wurtzite BP (P63mc), (10-10) surface, 8.3 Å film / rSCAN (remark: doubtful: it includes the strain energy of another functional's geometry) / specific surface energy: 1.6 J/m²
Sn₆Ge₂SSe₅Te₂ (Pm) / LDA (remark: doubtful: it includes the strain energy of another functional's geometry) / E_mix (ref. Ge₈SSe₅Te₂ and Sn₈SSe₅Te₂, both Pm): 15.54 meV/atom
TiSiC2 (P63mc), (11-20) surface, 8.0 Å film / GGA-PBE / valence band maximum below the vacuum level: 4.3 eV
Ti2Ni2SiGe (Pmn21) / SevenNet-l3i5 (machine-learned potential) / atomic volume: 14 A^3/atom
ordered As₂S₁.₅Se₁.₅ (Cm) / HSE06@PBE / calculated band gap Eg: 1.2 eV; vs expt.: As2S1.5Se1.5 (amorphous): optical gap = 2.0 eV
lacunar spinel GaMo₄S₈(001) (F4̄3m), 14.5 Å film / AM05 / net magnetic moment μ: 0.0 μB/atom
SnSi₂O₆ (C2), neutral V_O (site 2 of 3), 36-atom cell / PBE+D3 / calculated largest energy gap near the Fermi level: 2.960 eV / calculated HOMO-LUMO gap: 2.960 eV
Ga₃In₂AsN₄ (P1) / GGA-PBEsol / mean bond length at the N site for 4-fold coordination: 2.069 Å
Na₂HCl, (112̄0)-oriented film, about 7 Å thick ({110} on the underlying cubic axes), with I for the outermost Cl / GGA-PBEsol / vertical distance between the top and bottom atoms: 7.164 Å / first-neighbor distance from a substitutional site to the film's host atoms: 3.188 Å
ZnCr2S4 (I41/amd), In substituting for Zn, 1 in 4 / vdW-DF-C09 (remark: doubtful: it includes the strain energy of another functional's geometry) / substitutional energy: 0.8 eV
SiO₂(100) (Pna2₁), 5.1 Å film / rigid-ion Morse (force field) (remark: doubtful) / specific surface energy: 1.4 J/m²; vs expt.: SiO2 (phase not stated): mean surface energy = 0.287 J/m² (surface free energy in vacuo)
Sr3NbO4 (Pm-3m) / SevenNet-l3i5 (machine-learned potential) / atomic volume: 16 A^3/atom
pyrite-type PdSe₂(100), 12.4 Å film / PET-OMat-S (machine-learned potential) / specific surface energy: 0.2 J/m²
1T-HfS₂, free-standing 2D crystal, 4 layers / r2SCAN+D3(BJ) / energy of cleavage: 0.3 J/m²
ordered Sn₀.₅Ge₀.₂₅Si₀.₂₅ (P3m1) / GGA-PBEsol / DOS within ~0.4 eV of EF: 0.152 states/eV per atom
ZrVZn (Imma) / GGA-PBE / mean bond length at the Zn site for 6-fold coordination: 2.664 Å